First-principles data

| Formula | Symmetry | Theory | Remark | Result |
|---|---|---|---|---|
| Ca4AsSe2Cl | I4/mmm | MACE-MPA-0 (machine-learned potential) | - | formation energy -1.9 eV/atom |
| In3GeBi | P21/m | MACE-MPA-0 (machine-learned potential) | without LO-TO splitting | top zone-centre optical mode 134 cm⁻¹ |
| Rh5Cu3 | Cmmm | r2SCAN+rVV10 | - | formation energy 0.1 eV/atom |
| BaPbHf2O6 | Fm-3m | r2SCAN+rVV10 | - | electron effective mass m* 0.38 m_0 |